Compound	Space group	System	Theory	Result
Sc8AlInSe2S4	C2/m	-	r²SCAN	In–neighbour distance averaged over the 6 closest atoms 2.810 Å; Al–neighbour distance averaged over the 6 closest atoms 2.762 Å
WS2O	P4/mmm	-	DFT-LDA	DOS near E_F (about ±0.4 eV) 0.317 states/eV per atom
HfCuAl2	P4/mmm	neutral Cu antisite on the Hf site, 32 atoms/cell	GGA-PBEsol	DOS near E_F (about ±0.4 eV) 0.385 states/eV per atom
NaHCl2	C2/m	-	GGA-PBEsol	V/N 23.0 Å3/atom